Calculated properties

Compound; Symmetry; Method; Energy of formation [eV/atom]
orthorhombic SrCu2O3; Cmmm; r²SCAN; -1.54
tetragonal calcium silicon nitride (CaSiN2); I-42d; r2SCAN+rVV10; -1.50